DFT results

## NaAlGe (100) surface (P4/nmm, No. 129), outermost layer half a plane of NaAlGe, subsurface NaAlGe
r2SCAN meta-GGA results
outer atoms move out from slab middle (Na): -0.13 Å
outer atoms move out from slab middle (Al): -0.22 Å
outer atoms move out from slab middle (Ge): -0.05 Å